First-principles data

Calculations on cubic MnIrCuZn (space group F-43m) with DFT (LDA) (remark: not the ground state) yield a density of states within about 0.2 eV of the Fermi level of 0.685 states/eV per atom, a mean Fermi velocity of 3.583 10⁵ m/s, a spin polarisation near the Fermi level of 11.17 % and a largest spin moment on one atom of 3.071 μB. With OFR2, we obtain for tetragonal Ba2CuCl6 (space group I4/mmm) a density of states within about 0.2 eV of the Fermi level of 0.330 states/eV per atom. With DFT (r2SCAN), we obtain for tetragonal Zr2WSi2 (space group P4/mbm) (+1.6% equibiaxial strain in (001)) a density of states within about 0.2 eV of the Fermi level of 0.303 states/eV per atom, an energy relative to the unstrained cell of 9.438 meV/atom and a mean in-plane stress, positive in tension of 5.396 GPa. Calculations on tetragonal ordered LuSe0.8S0.2 (space group I4/mmm) with AM05 yield a density of states within about 0.2 eV of the Fermi level of 0.369 states/eV per atom. Calculations on trigonal Al3CoNi (space group P3m1) (constrained to the Al3NiPt lattice) with rSCAN yield a density of states within about 0.2 eV of the Fermi level of 0.610 states/eV per atom. Calculations on Ag4NpO5 (space group I4/m) with BEEF-vdW yield a density of states within about 0.2 eV of the Fermi level of 0.253 states/eV per atom, a shear modulus (Hill average) of 20.63 GPa, a Young's modulus (Hill average) of 56.18 GPa, an elastic constant C11 of 81.21 GPa, an elastic constant C12 of 39.71 GPa and an elastic constant C13 of 61.38 GPa. With HISS, we obtain for cubic TaNi (space group Pm-3m) (constrained to the TaCu lattice) a density of states within about 0.2 eV of the Fermi level of 0.476 states/eV per atom, a spin polarisation near the Fermi level of -47.92 % and a largest spin moment on one atom of 0.460 μB. Calculations on Ti3S4Se2 (space group P3m1) (on the lattice of W3S4Se2) with vdW-DF2 yield a density of states within about 0.2 eV of the Fermi level of 0.327 states/eV per atom. Calculations on V6C3P (space group R3) with DFT-PBEsol yield a density of states within about 0.2 eV of the Fermi level of 0.788 states/eV per atom. With r²SCAN+SOC, we obtain for ScZr4TiGe4 (space group P4/m) a density of states within about 0.2 eV of the Fermi level of 0.848 states/eV per atom. With DFT (r2SCAN), we obtain for tetragonal CaAuHg3 (space group I4mm) (constrained to the CaAuZn3 lattice) a density of states within about 0.2 eV of the Fermi level of 0.374 states/eV per atom. With PBEsol+SOC, we obtain for trigonal BaYCu2Ga2 (space group P-3m1) a density of states within about 0.2 eV of the Fermi level of 0.720 states/eV per atom. With hybrid DFT (HSE06), we obtain for β1-Cu3Al (space group Fm-3m) (+1.5% equibiaxial strain in (110)) a density of states within about 0.2 eV of the Fermi level of 0.213 states/eV per atom and a mean Fermi velocity of 14.79 10⁵ m/s. Calculations on AlB2 (space group P6/mmm) with rMS-RPBEl yield a density of states within about 0.2 eV of the Fermi level of 0.126 states/eV per atom. With DFT (r2SCAN), we obtain for orthorhombic RhCu2 (space group Cmcm) a density of states within about 0.2 eV of the Fermi level of 1.003 states/eV per atom, a shear modulus (Hill average) of 57.10 GPa, a Young's modulus (Hill average) of 155.8 GPa, a Poisson's ratio (Hill average) of 0.364, a longitudinal speed of sound in a polycrystal of 5.102 km/s and a transverse speed of sound in a polycrystal of 2.358 km/s. Calculations on monoclinic Mg2HfZrSb4 (space group P2/m) with DFT-PBEsol yield a density of states within about 0.2 eV of the Fermi level of 0.323 states/eV per atom. Calculations on tetragonal V5Mo3 (space group P4/mmm) with DFT-PBEsol yield a density of states within about 0.2 eV of the Fermi level of 1.000 states/eV per atom. Calculations on tetragonal AlPd6Te (space group P4/mmm) (constrained to the ScPd6Te lattice) with hybrid DFT (HSE06) yield a density of states within about 0.2 eV of the Fermi level of 0.299 states/eV per atom, a shear modulus (Hill average) of 37.48 GPa, a Young's modulus (Hill average) of 102.4 GPa, an elastic constant C11 of 171.0 GPa, an elastic constant C12 of 111.9 GPa and an elastic constant C13 of 103.5 GPa. Calculations on monoclinic La4SbP2S (space group P2/m) with DFT (LDA) yield a density of states within about 0.2 eV of the Fermi level of 0.281 states/eV per atom. Calculations on Re3Se2Te4 (space group P3m1) with SCAN yield a density of states within about 0.2 eV of the Fermi level of 0.840 states/eV per atom. With AM05, we obtain for tetragonal CoNi6Sb (space group P4/mmm) a density of states within about 0.2 eV of the Fermi level of 1.315 states/eV per atom, a spin polarisation near the Fermi level of -71.64 % and a largest spin moment on one atom of 1.854 μB. Calculations on tetragonal ZrCoNi2Al4 (space group P4/mmm) with DFT-PBEsol yield a density of states within about 0.2 eV of the Fermi level of 0.529 states/eV per atom. With hybrid DFT (HSE06), we obtain for Mn2Ir4GaAl (space group P4/mmm) a density of states within about 0.2 eV of the Fermi level of 0.283 states/eV per atom, a spin polarisation near the Fermi level of 56.31 % and a largest spin moment on one atom of 4.092 μB. Calculations on orthorhombic Ba3O (space group Cmme) with DFT-PBEsol yield a density of states within about 0.2 eV of the Fermi level of 1.225 states/eV per atom, a shear modulus (Hill average) of 5.27 GPa, a Young's modulus (Hill average) of 13.31 GPa, a Poisson's ratio (Hill average) of 0.263, a longitudinal speed of sound in a polycrystal of 2.166 km/s and a transverse speed of sound in a polycrystal of 1.228 km/s. Calculations on rhombohedral W2CoPtSi2 (space group R-3m) with vdW-DF-C09 yield a density of states within about 0.2 eV of the Fermi level of 0.800 states/eV per atom. Calculations on monoclinic MnAu6Li (space group C2/m) with WC yield a density of states within about 0.2 eV of the Fermi level of 0.349 states/eV per atom, a spin polarisation near the Fermi level of -25.31 % and a largest spin moment on one atom of 3.929 μB. Calculations on orthorhombic NiPdSn8 (space group C222) with DFT (LDA) (remark: doubtful) yield a density of states within about 0.2 eV of the Fermi level of 0.360 states/eV per atom. With TASK, we obtain for trigonal CrTi3C2N2 (space group P3m1) (constrained to the CrMo3C2N2 lattice) a density of states within about 0.2 eV of the Fermi level of 0.396 states/eV per atom. Calculations on tetragonal Co5PtCu (space group I4mm) with hybrid DFT (HSE06) (remark: doubtful: the cell isn't fully relaxed) yield a density of states within about 0.2 eV of the Fermi level of 0.411 states/eV per atom, a spin polarisation near the Fermi level of -44.79 % and a largest spin moment on one atom of 2.317 μB. With DFT-PBEsol, we obtain for cubic IrIn4 (space group Im-3m) a density of states within about 0.2 eV of the Fermi level of 0.816 states/eV per atom. With LDA (VWN), we obtain for orthorhombic Ag9Au (space group Pmmm) (remark: doubtful: the k-mesh, or the interpolation on it, may be too coarse) a density of states within about 0.2 eV of the Fermi level of 0.267 states/eV per atom. Calculations on orthorhombic TaNi3Si5 (space group Imm2) with LAK yield a density of states within about 0.2 eV of the Fermi level of 0.394 states/eV per atom.